Simulation summary

Within OFR2, ordered Cd₀.₅Hg₀.₂₅Zn₀.₂₅S in Pmm2, No. 25 is found to have an E_f of -0.63 eV/atom.

CaPb₂WO₆ in C2/m, No. 12 was studied in MACE-MPA-0 (machine-learned potential), where its elastic-constant Debye temperature TD equals 290.0 K.

Within MACE-MPA-0 (machine-learned potential), Tl₂SbBi in I4̄2d, No. 122 is found to have a modulus of rigidity (Hill average) of 7.48 GPa, an aggregate Young's modulus Y (VRH) of 20.76 GPa, a C11 of 38.28 GPa, a C12 of 26.88 GPa, a C13 of 27.08 GPa and a C33 of 40.15 GPa.

Pt₅GaP in P4/mmm, No. 123 was studied in DFT-r2SCAN, where its computed E_gap equals 0.00 eV.